{"formula": "Cu2GeHgS2Se2", "sg": "C2", "case": "F atom occupying a S lattice site", "xc": "r2SCAN with HSE06 band edges", "(+/0) charge transition level above the VBM [eV]": 0.75, "(+/0) charge transition level below the CBM [eV]": 0.01, "(0/-) charge transition level above the VBM [eV]": 0.75, "(0/-) charge transition level below the CBM [eV]": 0.01}
{"formula": "CN4Si2", "sg": "Aea2", "case": "P atom occupying a Si lattice site", "xc": "HSE06 hybrid DFT", "(+/-) charge transition level above the VBM [eV]": 3.82, "(+/-) charge transition level below the CBM [eV]": 1.97}
{"formula": "alpha-Al2O3", "sg": "R-3c", "case": "Be on Al's site", "xc": "PBE0", "(2+/+) charge transition level above the VBM [eV]": 0.75, "(+/0) charge transition level above the VBM [eV]": 1.20, "(0/-) charge transition level above the VBM [eV]": 1.56}
{"formula": "zinc-blende gallium phosphide", "case": "C atom occupying a P lattice site", "xc": "HSE06 hybrid DFT", "(0/-) charge transition level above the VBM [eV]": 0.06, "(0/-) charge transition level below the CBM [eV]": 2.21, "measured": "GaP (F-43m): defect level above the valence band = 54 meV (for C, acceptor, P site); GaP (zincblende, F-43m): defect level above the valence band = 0.0543 eV (for C, acceptor, P site)"}
{"formula": "S3SeW2", "sg": "Pm", "case": "interstitial H atom", "xc": "DD-RSH-CAM", "(+/0) charge transition level above the VBM [eV]": 1.21, "(+/0) charge transition level below the CBM [eV]": 0.36, "(0/-) charge transition level above the VBM [eV]": 1.29, "(0/-) charge transition level below the CBM [eV]": 0.27}
{"formula": "AlGa3Sb4", "sg": "P-43m", "case": "interstitial Ga", "xc": "HSE06 hybrid DFT", "remark": "further charges may be stable", "(+/0) charge transition level above the VBM [eV]": 1.05, "(+/0) charge transition level below the CBM [eV]": 0.01}
{"formula": "Dy2OS2", "sg": "Pnma", "case": "interstitial H atom", "xc": "DD-RSH-CAM", "remark": "4f levels left out", "(+/-) charge transition level above the VBM [eV]": 2.48, "(+/-) charge transition level below the CBM [eV]": 1.12}
{"formula": "CN2O2Sm2", "sg": "P-3m1", "case": "O on the N site", "xc": "DD-RSH-CAM", "remark": "4f levels left out", "(+/-) charge transition level above the VBM [eV]": 3.89, "(+/-) charge transition level below the CBM [eV]": 2.21, "(-/2-) charge transition level above the VBM [eV]": 5.79, "(-/2-) charge transition level below the CBM [eV]": 0.31, "(2-/3-) charge transition level above the VBM [eV]": 6.01, "(2-/3-) charge transition level below the CBM [eV]": 0.08}
{"formula": "M-LiO8Ta3", "case": "vacant Ta site, 8f (0.24, 0.09, 0.75)", "xc": "r2SCAN with HSE06 band edges", "(2-/5-) charge transition level above the VBM [eV]": 2.43, "(2-/5-) charge transition level below the CBM [eV]": 2.51}
{"formula": "N4Sr3W", "sg": "Pmn21", "case": "Ce atom occupying a Sr lattice site, on the 4b lattice site at 0.24, 0.33, 0.5", "xc": "r2SCAN with HSE06 band edges", "remark": "further charges may be stable", "(2+/+) charge transition level above the VBM [eV]": 1.19, "(2+/+) charge transition level below the CBM [eV]": 1.94, "(+/0) charge transition level above the VBM [eV]": 2.59, "(+/0) charge transition level below the CBM [eV]": 0.54}
{"formula": "magnesium thioaluminate", "sg": "R-3m", "case": "interstitial H atom", "xc": "r2SCAN+rVV10 with HSE06 band edges", "(+/-) charge transition level above the VBM [eV]": 1.40, "(+/-) charge transition level below the CBM [eV]": 1.58}
{"formula": "tetragonal zircon bismuth vanadate", "case": "Mo atom occupying a vanadium lattice site", "xc": "r2SCAN with HSE06 band edges", "remark": "further charges may be stable", "(+/0) charge transition level above the VBM [eV]": 3.06, "(+/0) charge transition level below the CBM [eV]": 0.68}